First-principles data

The W recoil in WS2 (tungsten disulphide) (2H polytype, 6-fold S-coordinated, 150-atom supercell at 0 K, r2SCAN+rVV10 lattice constants, recoil along [1 -0.71 -0.29 -0.73], 24° from the nearest bond direction, impact parameter 1.0 Å to the S atom 2.2 Å ahead, single trajectory at a 18.8 eV recoil) was studied in PBEsol on r²SCAN geometries (remark: not checked against measurements), where its total formation energy of the relaxed residual defects equals 9.27 eV.
The B recoil in BN (boron nitride) (hexagonal BN structure, atom with 3 N neighbours, 192 atoms at 0 K, lattice from r2SCAN+rVV10, recoil direction [1 -0.49 -0.51 -0.02] (31° from a bond), passing 0.1 Å from the B atom 2.5 Å along the path, one run with a 67.5 eV recoil) was studied in PBEsol on r²SCAN geometries (remark: not checked against measurements), where its total formation energy of the relaxed residual defects equals 13.68 eV.
Within HSE06 on r²SCAN geometries, the Hf recoil in HfO2 (hafnia) (monoclinic baddeleyite, a < b < c, β = 99°, bonded to 7 O, 192-atom supercell at 0 K, recoil along [-0.66 0.46 -1], 10° from pointing at a bonded neighbour, impact parameter 0.4 Å to the O atom 2.2 Å ahead, single trajectory at 61.6 eV recoil energy) (remark: not checked against measurements) is found to have a total formation energy of the relaxed residual defects of 13.10 eV.
Within RPBE on r²SCAN geometries, the Al recoil in AlSb (aluminum antimonide) [F-43m, No. 216] (struck atom bonded to 4 Sb, 20.6 eV transferred, single event, 144 atoms per cell, 0 K, initial momentum along [-1 0.15 0.55], 46° off the direction to a bonded atom, Sb lying 5.0 Å downrange at a lateral offset of 1.2 Å) (remark: not checked against measurements) is found to have a total formation energy of the relaxed residual defects of 3.88 eV.
The Al recoil in AlF3 (aluminium fluoride) (α-AlF3, CN = 6 (F), 176 atoms, 0 K, knock-on along the Miller–Bravais direction [1 -0.81 -0.19 0.09], 38° from the closest bond, miss distance 1.0 Å to the F atom 3.4 Å in front, one MD run with 42.8 eV PKA energy) was studied in r2SCAN meta-GGA (remark: not checked against measurements), where its total formation energy of the relaxed residual defects equals 5.42 eV.
A recoiling Si atom in Si3N4 (β-Si3N4 structure, bonded to 4 N, 182-atom cell at 0 K, kicked about 3° off [0001], 31° from pointing at a bonded neighbour, on a line that passes 0.1 Å from the Si atom 2.9 Å ahead, one trajectory after a recoil of 106 eV) was studied in HSE06 on r²SCAN geometries (remark: not checked against measurements), where its total formation energy of the relaxed residual defects equals 18.74 eV.
A recoiling Se atom in WSe2 (2H polytype, bonded to 3 W, 150-atom cell at 0 K, at r2SCAN+rVV10's lattice, kicked along [-0.18 -0.82 1 0.12], 50° from pointing at a bonded neighbour, on a line that passes 0.8 Å from the W atom 4.1 Å ahead, one trajectory after a recoil of 51.4 eV) was studied in PBEsol on r²SCAN geometries (remark: not checked against measurements), where its total formation energy of the relaxed residual defects equals 6.29 eV.
The Te recoil in Sb2Te3 (antimony(III) telluride) (tetradymite, 3 Sb neighbours, 140 atoms, 0 K, r2SCAN+rVV10 lattice, kick direction [0.93 -1 0.07 0.06], 19° off the nearest bond, impact parameter 1.0 Å at the Sb atom 2.8 Å downstream, one simulation after a 18.8 eV kick) was studied in PBEsol on r²SCAN geometries (remark: not checked against measurements), where its total formation energy of the relaxed residual defects equals 2.86 eV.
Within r2SCAN meta-GGA, the O recoil in InGaZnO4 (IGZO) (layered, Ga/Zn-ordered structure, axes b < a < c, bonded to 3 In and 1 Zn, 182-atom cell at 0 K, kicked along [0.54 -0.85 1], 38° from pointing at a bonded neighbour, on a line that passes 0.7 Å from the O atom 4.7 Å ahead, one trajectory after a recoil of 18.8 eV) (remark: not checked against measurements) is found to have a total formation energy of the relaxed residual defects of 6.06 eV.
Within PBEsol on r²SCAN geometries, the Sb recoil in GaSb (gallium antimonide) [F-43m, No. 216] (struck atom bonded to 4 Ga, 14.3 eV transferred, single event, 144 atoms per cell, 0 K, initial momentum along [-0.2 -1 -0.57], 29° off the direction to a bonded atom, Ga lying 2.3 Å downrange at a lateral offset of 1.3 Å) (remark: not checked against measurements) is found to have a total formation energy of the relaxed residual defects of 3.18 eV.
The Al recoil in AlN (aluminum nitride) [P63mc, No. 186] (wurtzite (B4), 4-fold coordinated by N, 192-atom box at 0 K, initial momentum tilted about 3° from [000-1] and 69° from the bond vector toward a neighbor, with the N atom 3.1 Å ahead lying 0.2 Å off the recoil axis, one simulation with 106 eV transferred to the struck atom) was studied in RPBE on r²SCAN geometries (remark: not checked against measurements), where its total formation energy of the relaxed residual defects equals 11.70 eV.
Within RPBE on r²SCAN geometries, the Ga recoil in GaN (gallium(III) nitride) [P63mc, No. 186] (wz, primary knock-on atom with 4 N neighbours, 192 atoms, T = 0 K, launched along [0.78 0.11 -0.89 -1], 52° off a bond, passing 1.1 Å from the Ga atom 4.4 Å downrange, one run at E_PKA = 29.7 eV) (remark: not checked against measurements) is found to have a total formation energy of the relaxed residual defects of 11.02 eV.
The In recoil in InP (indium(III) phosphide) [F-43m, No. 216] (primary knock-on atom with 4 bonds to P, initial kinetic energy 15.7 eV, directed along [0.27 -0.77 1], 48° from head-on with a bonded neighbor, aimed 1.0 Å wide of the In atom 4.0 Å ahead, one 144-atom simulation at 0 K) was studied in HSE06 on r²SCAN geometries (remark: not checked against measurements), where its total formation energy of the relaxed residual defects equals 5.64 eV.
Within r²SCAN molecular dynamics, the Ga recoil in ordered In0.5Ga0.5As (CuAu-ordered zinc blende, PKA bonded to 4 As, 144-atom supercell, 0 K, recoil along [0.79 -1 -0.08], 30° from the nearest bond direction, impact parameter 0.6 Å to the Ga atom 4.1 Å ahead) (remark: not checked against measurements) is found to have a stored defect energy after relaxation (13.1 eV PKA) of 4.65 eV and a stored defect energy after relaxation (14.3 eV PKA) of 5.81 eV.